| Crystal | Symmetry | System | Theory | Remark | Result |
|---|---|---|---|---|---|
| Ti$_{3}$NbC$_{2}$N$_{2}$ | Pm | - | DFT-PBEsol | - | near-Fermi-level density of states (DOS, window half-width ≈ 0.4 eV) 0.350 states/eV per atom |
| Y$_{2}$PtIn | - | slab model of the (110) surface, roughly 10 angstroms thick, using the ordered phase's crystallographic axes | optB86b-vdW | - | near-Fermi-level density of states (DOS, window half-width ≈ 0.2 eV) 0.695 states/eV per atom |
| NbRuCu$_{4}$ | F$\bar{4}$3m | - | MVS | - | near-Fermi-level density of states (DOS, window half-width ≈ 0.4 eV) 0.575 states/eV per atom |
| ordered AgAlSe$_{1.5}$S$_{0.5}$ | C2 | - | DFT-HSE06 | - | Debye temperature from elastic constants 240.6 K |
| PdSn | - | slab model of the (110) surface, thickness ≈ 10 Å | DFT-PBEsol | doubtful | near-Fermi-level density of states (DOS, window half-width ≈ 0.2 eV) 0.366 states/eV per atom |
| NbNi$_{8}$ | - | slab model of the (100) surface, approx. thickness: 11 Å, orientation: {110} (parent cubic basis), substitution: Co for outermost Ni | DFT-HSE06 | - | calculated band gap 0.00 eV |
| Ca$_{5}$Mg$_{4}$Y | P4/mmm | - | HSE12s | - | near-Fermi-level density of states (DOS, window half-width ≈ 0.2 eV) 0.883 states/eV per atom |
| Na$_{2}$TlPS$_{4}$ | I$\bar{4}$2m | - | PBE0 | - | calculated largest spacing between adjacent energy levels near the Fermi level 4.416 eV; calculated highest occupied to lowest unoccupied eigenvalue gap 4.416 eV |
| AlB2-type thorium disilicide | - | (10$\bar{1}$1)-oriented surface, 10.7-Å-thick slab | DFT-PBEsol | - | work function 3.88 eV |
| CoNbGe$_{2}$ | P4/nmm | - | DFT-HSE06 | - | near-Fermi-level density of states (DOS, window half-width ≈ 0.2 eV) 0.321 states/eV per atom |
| Sc$_{2}$Rh$_{5}$AlB$_{2}$ | P4/mbm | neutral scandium vacancy defect, 40 atoms per supercell | LAK | - | calculated highest occupied to lowest unoccupied eigenvalue gap 0.000 eV |
| AgCd$_{2}$AlS$_{4}$ | I$\bar{4}$2m | (100)-oriented surface, 14.3-Å-thick slab | DFT-r2SCAN | - | surface energy per unit area 0.70 J/m2 |
| AgAl | P$\bar{3}$ | neutral aluminum vacancy defect, 36 atoms per supercell | DFT-r2SCAN | - | near-Fermi-level density of states (DOS, window half-width ≈ 0.4 eV) 0.249 states/eV per atom |
| AgCu$_{3}$Zn$_{4}$ | P4/mmm | gold-for-copper substitution (site 3 of 3), 1 of 12 replaced | vdW-DF3-opt2 | - | near-Fermi-level density of states (DOS, window half-width ≈ 0.4 eV) 0.253 states/eV per atom |
| ScAg$_{2}$Sb | P4/mmm | neutral silver antisite on the scandium site, 32 atoms per supercell | DFT-r2SCAN | - | average outward displacement of the defect's nearest neighbors -0.024 Å; maximum atomic displacement in the host lattice 0.063 Å |
| copper germanate | - | neutral oxygen vacancy defect (site 2 of 3) in a sheet, 30-atom cell, μ$_{i}$ = μ$_{i}$(pure element) | MACE-MPA-0 (machine-learned potential) | not the ground state | defect formation energy 2.95 eV |